{"compound": "Ge(100)-(2×1) with coadsorbed SH and H (one pair per dimer, all SH along one edge of the dimer row)", "system": "band of the Mo-O stretch of O bonded to Mo (the higher in wavenumber of 2 such; one mode per cell) at the reacting site after the step S-H* + MoO2Cl2 → S-MoO2Cl* + HCl, 1.3 nm² per periodic cell", "method": "GGA-PBEsol", "remark": "the product may have lower forms", "harmonic normal-mode frequency [cm^-1]": 991}
{"compound": "amorphous Si3N4 with 4.3 NH2 and 4.3 NH per nm²", "system": "band of the symmetric N-H stretch of weakly hydrogen-bonded NH2 bonded to Si (one mode per cell) at the reacting site after the step N-H* + SiMe3(NMe2) → N-SiMe3* + HNMe2, 1.2 nm² cell", "method": "GGA-PBEsol", "remark": "such values missed their lab check in r2SCAN+rVV10; one small patch, and a learned potential made the glass; the product may have lower forms", "harmonic normal-mode frequency [cm^-1]": 3305}
{"compound": "α-quartz SiO2(0001) covered with geminal silanols at a density of 9.7 nm⁻²", "system": "gain peak (mostly the O-H stretch of hydrogen-bonded OH bonded to Si; the lower in wavenumber of 2 such) in the infrared difference spectrum (after less before, reacting groups only, field normal to the surface, 20 cm-1 line width) of the step O-H* + SiMe3(NMe2) → O-SiMe3* + HNMe2, 1.4 nm² per periodic cell", "method": "r²SCAN+rVV10", "remark": "such values missed their lab check in r2SCAN+rVV10; the product may have lower forms", "harmonic normal-mode frequency [cm^-1]": 3338}
{"compound": "amorphous InGaZnO4 with 6.9 OH per nm²", "system": "band of the O-H stretch of weakly hydrogen-bonded OH bonded to two Zn (one mode per cell) at the reacting site after the step O-AlCl2* + H2O → O-AlCl(OH)* + HCl (earlier: AlCl3 monomer binds at O-H and loses Cl as HCl), 1.2 nm² cell", "method": "GGA-PBEsol", "remark": "such values missed their lab check in r2SCAN+rVV10; one small patch, and a learned potential made the glass; the product may have lower forms", "harmonic normal-mode frequency [cm^-1]": 3481}
{"compound": "CuAu-I ordered In0.5Ga0.5As", "system": "substitutional Si on the In site, In and Ga in alternate (001) planes (the real alloy is mostly random), charge +1, D2d symmetry, local vibrational mode: the 2nd highest of 2, 2-fold degenerate", "method": "r2SCAN meta-GGA", "mode frequency (harmonic) [cm^-1]": 352, "harmonic vibrational frequency (64-site supercell, single k-point) [cm^-1]": 352, "harmonic vibrational frequency with silicon-30 substituted for the defect's silicon-28 atom [cm^-1]": 342}
{"compound": "wurtzite ZnO", "space_group": "P63mc", "system": "S on O's site next to a vacancy of Zn, charge 0, Cs symmetry, local vibrational mode: the highest of 4 found about its light atoms, mainly a stretch of O-S", "method": "RPBE at r²SCAN's lattice", "remark": "its lab check passed, but had no case like this; may lie within the host's longitudinal optical band", "mode frequency (harmonic) [cm^-1]": 568}
{"compound": "hafnium dioxide", "space_group": "#29", "system": "defect pair of an interstitial H atom and substitutional Sc on the Hf site, charge -2, C1 symmetry, local vibrational mode: the highest of 3", "method": "RPBE at r²SCAN's lattice", "mode frequency (harmonic) [cm^-1]": 1559}
{"compound": "bare Al(111) surface", "system": "band of the C-H stretch of CH3 bonded to N (the lower in wavenumber of 2 such; one mode per cell) at the reacting site after the step SiMe3(NMe2) → SiMe3* + NMe2*, 1.1 nm² per periodic cell", "method": "r²SCAN+rVV10", "remark": "such values missed their lab check in r2SCAN+rVV10; the product may have lower forms", "harmonic normal-mode frequency [cm^-1]": 2907, "Morse-estimated fundamental ν01 [cm^-1]": 2772, "harmonic frequency ω of the deuterated analog (D for H) [cm^-1]": 2093}
{"compound": "ZB indium(III) phosphide", "system": "interstitial O atom, charge 0, C1 but nearly Cs symmetry, local vibrational mode: the 2nd highest of 5 found about its light atoms", "method": "HSE06 at r²SCAN's lattice", "remark": "the defect has a further local mode, which wasn't calculated", "harmonic vibrational frequency (64-site supercell, single k-point) [cm^-1]": 397}
{"compound": "cubic gallium(III) arsenide", "system": "defect pair of substitutional O on the As site and substitutional B on the Ga site, charge -1, Cs symmetry, local vibrational mode: the 3rd highest of 4", "method": "PBEsol at r²SCAN's lattice", "harmonic vibrational frequency (64-site supercell, single k-point) [cm^-1]": 436}
{"compound": "bare Ru(0001)", "system": "band of the antisymmetric W-F stretch of F bonded to W (one mode per cell) at the reacting site after the step WF5* → WF4* + F* (earlier: WF6 dissociates at its bond to F), 1.0 nm² cell", "method": "r²SCAN+rVV10", "remark": "such values missed their lab check in r2SCAN+rVV10; the product may have lower forms", "harmonic normal-mode frequency [cm^-1]": 671}
{"compound": "hydroxylated (0001) surface of α-Al2O3 at a bridging OH coverage of 15.3 nm⁻²", "system": "band of the skeletal bend at CH bonded to two C (mixed with the C-C stretch of CH bonded to two C; bend of CH bonded to two C; the highest in wavenumber of 4 such; one mode per cell) at the reacting site after the step O-H* + SiPh(OMe)3 → O-SiPh(OMe)2* + MeOH, 1.4 nm² per periodic cell", "method": "GGA-PBEsol", "remark": "such values missed their lab check in r2SCAN+rVV10; the product may have lower forms", "harmonic normal-mode frequency [cm^-1]": 1029}